Simulation summary

Compound  Space group  Functional  Remark  Result
lanthanum zinc arsenide LaZn3As3  R-3, No. 148  r2SCAN meta-GGA  -  band centre from the valence band top (filled shells, As 4s) -10.78 eV; electrons per atom (filled shells, As 4p) 4.3; band centre from the valence band top (filled shells, As 4p) -2.58 eV
V2CrAl intermetallic  P4/mmm, No. 123  r2SCAN meta-GGA  -  reflectance (450 nm) 53 %; reflectance (550 nm) 56 %; reflectance (633 nm) 58 %; reflectance (650 nm) 57 %
cesium cadmium indium arsenide CsCdInAs2  C2/m, No. 12  HSE06 hybrid DFT  -  computed least direct gap 0.91 eV; computed band gap with spin-orbit coupling 0.84 eV
MgGa2Al2 intermetallic  C2/c, No. 15  r2SCAN meta-GGA  -  width of hyperbolic range 0.00 eV; mean interband ε2 from 800 to 2500 nm 108
C6H7ClN2O3  P21/c, No. 14  r2SCAN+rVV10 shifted to the HSE06 gap  -  refractive index at long wavelengths 1.79; electronic permittivity 3.19; refractive index at 589 nm 1.84; birefringence at long wavelengths 0.399; birefringence at 589 nm 0.449; Abbe number 17
SrAs2P  C2/m, No. 12  r2SCAN meta-GGA  -  interband ε2 (3 eV) 11; interband ε2 (5 eV) 11
ordered LaGa0.5Al0.5  Amm2, No. 38  r2SCAN meta-GGA  -  interband ε2 (0.5 eV) 37; interband ε2 (0.75 eV) 44; interband ε2 (1 eV) 30; interband ε2 (1.25 eV) 19; interband ε2 (1.5 eV) 18; interband ε2 (2 eV) 23
Ta3Al intermetallic  Cmcm, No. 63  r2SCAN meta-GGA  -  plasma frequency 2.89 eV; rms Fermi velocity 3.81 ×10⁵ m/s; resistivity times mean free path 23.4 ×10⁻¹⁶ Ω m²; lowest plasma frequency 2.61 eV; highest plasma frequency 3.22 eV; resistivity times mean free path along best axis 19.6 ×10⁻¹⁶ Ω m²
protactinium plutonium oxide Pa3PuO8  Pm-3m, No. 221  r2SCAN+U  -  interband ε2 (0.5 eV) 21; interband ε2 (0.75 eV) 10; interband ε2 (1 eV) 3.6; interband ε2 (1.25 eV) 2.6; interband ε2 (1.5 eV) 3.3; interband ε2 (2 eV) 1.7
lithium cerium copper phosphide LiCeCu2P2  P-3m1, No. 164  r2SCAN meta-GGA  -  colour CIELAB (L*) 73; colour CIELAB (a*) 0.00; colour CIELAB (b*) 6; colour CIELAB (C*) 6
Ta2Nb6Mo intermetallic  P-1, No. 2  r2SCAN meta-GGA  -  states at the Fermi level 1.20 per eV per atom
calcium uranium nitride Ca3UN4  P2/c, No. 13  r2SCAN meta-GGA  -  distance to the next valence band 0.00 eV
Fr2LiYbBr6  Fm-3m  r2SCAN+rVV10  -  highest NQR line (Br) 45.7 MHz
CaCo2Si2N  I4/mmm  r2SCAN meta-GGA  metallic, and in good metals electrons carry most of the heat  bulk over shear modulus 2.40; longitudinal sound speed 7.16 km/s; transverse sound speed 3.70 km/s; mean sound speed 4.15 km/s; Debye temperature 518 K; minimum lattice thermal conductivity 1.4 W/(m K)
BaFe(PO4)2  C2/m  r2SCAN+U  -  plasma frequency 1.02 eV; rms Fermi velocity 1.50 ×10⁵ m/s; resistivity times mean free path 74.9 ×10⁻¹⁶ Ω m²; lowest plasma frequency 0.36 eV; highest plasma frequency 1.24 eV; resistivity times mean free path along best axis 52.6 ×10⁻¹⁶ Ω m²
lanthanum iridium gallium silicide LaIr2GaSi  I4mm, No. 107  r2SCAN meta-GGA  -  resistivity times mean free path along worst axis 23.9 ×10⁻¹⁶ Ω m²